Calculated properties

[HSE] Nb5V(110) surface [#12], 6.1 Å thin film: work function = 3.5 eV
[PBEsol+D3(BJ)] SrCaGe(110) surface [#216], 13.0 Å thin film: ionization energy = 2.4 eV
[SOGGA] Cd2Hg3S3Se2(010) surface [#44], 4.2 Å thin film: ionization energy = 5.5 eV
[HSE] Rh2Ni(010) surface [#59], 9.2 Å thin film (remark: doubtful): work function = 4.7 eV
[PBEsol+DMFT] K2FeO6I [Fm-3m], neutral He interstitial, 40-atom cell (remark: not the ground state): largest lasting moment of a d shell in the paramagnet = 4.664 μB, largest instantaneous moment of a d shell = 4.698 μB
[r²SCAN] LaAl3Ge2 [#194], Al_La×, 48-site supercell: density of states within about 0.4 eV of the Fermi level = 0.391 states/eV per atom
[HSE] CaZn2TeO6 [#146], S_O (site 1 of 2), 1 of 24 replaced: calculated widest gap near the Fermi level = 3.352 eV, calculated gap between filled and empty levels = 3.352 eV
[r²SCAN] CoCuAl5(11-20) surface [#160], 4.2 Å thin film: surface energy = 1.3 J/m²
[HSE] Pt4SSe6Te [#8], Va_Pt× (site 3 of 4), 24-atom cell, chemical potentials of the pure elements (remark: doubtful: it includes the strain energy of another functional's geometry): formation energy = 4.3 eV
[SOGGA11] SnSi7 [#11], Al_Sn, 25% Al substitution: density of states within about 0.4 eV of the Fermi level = 0.125 states/eV per atom
[HSE] TaWMoSi6 [I4mm], neutral Si vacancy (next to 1 Mo, 5 Si and 4 W), 36-atom cell: density of states within about 0.4 eV of the Fermi level = 0.246 states/eV per atom
[r²SCAN] Zr3Co2Ga4 [#12]: density of states within about 0.2 eV of the Fermi level = 0.612 states/eV per atom
[HSE] Mn2AsSb(11-20) surface [#187], 5.6 Å thin film: calculated band gap = 0.0 eV
[SCAN] Cd2HgSe3 [Imm2], Li substituting for Hg, 1 in 5 (remark: doubtful: it includes the strain energy of another functional's geometry): substitution energy = -1.2 eV
[r2SCAN+SOC] VPd6Cu5(010) surface [#65], 17.5 Å thin film: density of states within about 0.2 eV of the Fermi level = 0.509 states/eV per atom
[r2SCAN+rVV10] TiSnS3Se, Sn_Ti× (next to 4 S and 2 Se) in a sheet, 36-atom cell, chemical potentials of the pure elements (remark: doubtful: it includes the strain energy of another functional's geometry): formation energy = 3.1 eV
[GGA-PBEsol] M-type gadolinium tantalate, Nb_Ta, 1 of 4 replaced: lattice constant a = 7.005 Å, lattice constant b = 11.02 Å, lattice constant c = 5.068 Å, mean distance from the doped site to its 4 nearest neighbours = 1.897 Å, change in volume per atom = 0.018 %
[r²SCAN] chalcopyrite BeSiP2: lattice constant a = 5.118 Å, lattice constant c = 10.20 Å
[SevenNet-0 (machine-learned potential)] Al5S8 [#216]: volume = 19 Å³ per atom
[r²SCAN] MnNi3Ga [#15]: density of states within about 0.2 eV of the Fermi level = 0.648 states/eV per atom, spin polarisation near the Fermi level = -34.78 %, largest spin moment on one atom = 3.600 μB
[HSE] Ga2GeS(110) surface [#122], 11.9 Å thin film: ionization energy = 5.3 eV
[PET-OMat-S (machine-learned potential)] SrRhAs [P63/mmc], (11-20) surface, 4.2 Å film: surface energy = 0.8 J/m²
[HISS+SOC] Pb3CdS2Se2(11-20) surface [#166], 4.2 Å thin film: electron affinity = 3.2 eV
[LDA] Nb2RhS6, Va_S× (site 1 of 3) in a sheet, 45-site supercell: density of states within about 0.4 eV of the Fermi level = 0.359 states/eV per atom